When the band of the antisymmetric O-C stretch of CH bonded to two O (mixed with the bend of CH bonded to two O; one mode per cell) at the reacting site after the step O-Ru(C5H5)* + HCOOH → O-Ru(O2CH)* + CpH (earlier: RuCp2 binds at O-H and loses Cp as CpH) on α-cristobalite SiO2(101) with 4.9 single silanols per nm² (1.6 nm² cell) is calculated with rev-vdW-DF2 (remark: the product may have lower forms), the mean length of the bonds involved in the stretch is 1.276 angstrom.